{"compound": "CdHg₄Te₅ (cadmium mercury telluride)", "space_group": "I-4, tetragonal", "method": "DFT-PBEsol", "heat of formation [eV per atom]": -0.19}
{"compound": "LaMoO₄ (lanthanum molybdenum oxide)", "space_group": "I4₁/amd, tetragonal", "method": "r2SCAN+rVV10", "heat of formation [eV per atom]": -2.83}
{"compound": "intermetallic PtNi₆", "space_group": "R-3, rhombohedral", "method": "DFT (LDA)", "remark": "doubtful: it includes the strain energy of another functional's geometry", "heat of formation [eV per atom]": -0.01}
{"compound": "intermetallic Sr₂Mg₆Sn₃", "space_group": "P-62m, hexagonal", "method": "r2SCAN+rVV10", "remark": "doubtful: it includes the strain energy of another functional's geometry", "heat of formation [eV per atom]": -0.39}
{"compound": "AgCo₄MnTe₈ (silver cobalt manganese telluride)", "space_group": "F-43m, cubic", "method": "DFT (r2SCAN)", "heat of formation [eV per atom]": -0.20}
{"compound": "intermetallic Y₃AuZn₂", "space_group": "P4/mmm, tetragonal", "method": "WC", "remark": "doubtful: it includes the strain energy of another functional's geometry", "heat of formation [eV per atom]": -0.52}
{"compound": "ZrW₂MoSe₈ (zirconium tungsten molybdenum selenide)", "space_group": "Pmm2, orthorhombic", "method": "rev-vdW-DF2", "heat of formation [eV per atom]": -0.69}
{"compound": "intermetallic MgLa₁₂In₃", "space_group": "P4/mmm, tetragonal", "method": "DFT (r2SCAN)", "heat of formation [eV per atom]": -0.30}